{"formula": "Sn4S5Te3", "sg": "P3m1", "xc": "HSEsol", "electronic DOS in a window of about ±0.4 eV centered on the Fermi energy [states/eV per atom]": 0.196}
{"formula": "Pd5Te", "sg": "C2/m", "xc": "optB88-vdW", "remark": "doubtful: the average over energy may be far from the value at the Fermi level itself, and can even change the other way", "electronic DOS in a window of about ±0.4 eV centered on the Fermi energy [states/eV per atom]": 0.782}